Computed values

r2SCAN predicts that the (100) facet of Mn2Fe3Ni2 (C2/m, monoclinic) (14.8-Å-thick slab) (remark: not the ground state) has a magnetic moment per atom of 2.3 μ_B/atom. rev-vdW-DF2+SOC gives the (110) facet of Ti2MnFe (Fm-3m, cubic) (4.1-Å-thick slab) (remark: doubtful) a magnetic moment per atom of 0.6 μ_B/atom. r2SCAN gives Nb2Co3Zn2 (R-3m, rhombohedral) a magnetic moment per atom of 0.2 μ_B/atom. HISS gives a (110) film of Ir5CoAl4 (about 8 Å thick, with Cu for the outermost Co) a magnetic moment per atom of 0.2 μ_B/atom. PBEsol gives the (100) facet of MoCo2Ni (I-4m2, tetragonal) (3.5-Å-thick slab) a magnetic moment per atom of 0.5 μ_B/atom. HSE06 predicts that the (010) facet of Ba3IrO6 (C2/m, monoclinic) (9.0-Å-thick slab) (remark: not the ground state) has a magnetic moment per atom of 0.3 μ_B/atom. r2SCAN gives the (100) facet of YMnSiN (P4/nmm, tetragonal) (5.4-Å-thick slab) a magnetic moment per atom of 0.6 μ_B/atom. HISS predicts that the (10-11) facet of Fe3AlGe (R-3m, rhombohedral) (8.4-Å-thick slab) has a magnetic moment per atom of 1.6 μ_B/atom. PBEsol gives the (001) facet of β-iron monoboride (Pnma, orthorhombic) (4.0-Å-thick slab) a magnetic moment per atom of 1.0 μ_B/atom. PBEsol predicts that the (100) facet of Fe3S (I-4, tetragonal) (8.9-Å-thick slab) has a magnetic moment per atom of 1.5 μ_B/atom. r2SCAN predicts that the (100) facet of CaRuCoAs2 (I-4m2, tetragonal) (4.0-Å-thick slab) has a magnetic moment per atom of 0.2 μ_B/atom. PBEsol predicts that the (010) surface of W2CoNi (C2/m) (4.2 Å film) (remark: doubtful) has a magnetic moment per atom of 0.1 μ_B/atom. r2SCAN predicts that the (110) surface of CoPt3Cu2 (Pmm2) (8.7 Å film) has a magnetic moment per atom of 0.5 μ_B/atom. r2SCAN predicts that triuranium octoxide (U3O8) (P-31m, trigonal) has a magnetic moment per atom of 0.2 μ_B/atom. r2SCAN gives the (001) facet of CrCoP (Pnma, orthorhombic) (13.1-Å-thick slab) (remark: doubtful) a magnetic moment per atom of 1.0 μ_B/atom. PBEsol gives the (100) facet of Fe2Ni (Pnma, orthorhombic) (10.0-Å-thick slab) a magnetic moment per atom of 1.9 μ_B/atom.